r2SCAN+rVV10 gives the reaction Hf* + H(Me2amd)(g) → Hf(Me2amd)* + H* (on O) (Me2amd = N,N'-dimethylacetamidinate) at a top Hf atom (originally bonded to 5 O) on clean a-HfO2 (simulation cell with a 1.19 nm² cross-section parallel to the surface) (remark: not checked against measurements; one patch of a glass that a learned potential made) a ligand uptake energy (negative = exothermic) of -2.68 eV.